DFT results

At the MACE-MPA-0 (machine-learned potential) level, CaPd4O8 (space group R-3m) (+1.5% biaxial strain in the (0001) plane) shows an atomic volume of 15 A^3/atom.